Calculated properties

Within PET-OMat-S (machine-learned potential), Mo₄Al₂CN (P-31m) is found to have a lowest optical-branch frequency at the BZ center (negative for an imaginary mode) of 64.14 cm^-1.